DFT results

| crystal | space group | case | theory | remark | density of states within about 0.4 eV of the Fermi level [states/eV per atom] | largest spin moment on one atom [μB] | energy relative to the unstrained cell [meV/atom] | uniaxial stress, positive in tension [GPa] |
|---|---|---|---|---|---|---|---|---|
| CrMnPGe | Cm, no. 8 | -3% uniaxial strain parallel to [100] | GGA-PBEsol | doubtful | 0.743 | 1.453 | 6.932 | -6.047 |